Calculated properties

According to r2SCAN, Ir [Fm-3m] (in biaxial tension in (100), equal strains in the plane, free along its normal) (remark: past the first instability in r2SCAN) has an interatomic distance of the Ir-Ir neighbours stretched most by the load at 8% biaxial strain of 2.935 angstrom, an interatomic distance of the Ir-Ir neighbours stretched most by the load at 10% biaxial strain of 2.990 angstrom, an interatomic distance of the Ir-Ir neighbours stretched most by the load at 11.2% biaxial strain of 3.021 angstrom, an interatomic distance of the Ir-Ir neighbours stretched most by the load at 12% biaxial strain of 3.044 angstrom, an interatomic distance of the Ir-Ir neighbours stretched most by the load at 12.5% biaxial strain of 3.057 angstrom and an interatomic distance of the Ir-Ir neighbours stretched most by the load at 13% biaxial strain of 3.071 angstrom.